First-principles data

crystal, symmetry, functional, calculated Kane energy at the minimum direct band gap [eV]
Ba2HfS4, I4/mmm, DFT (r2SCAN), 0.00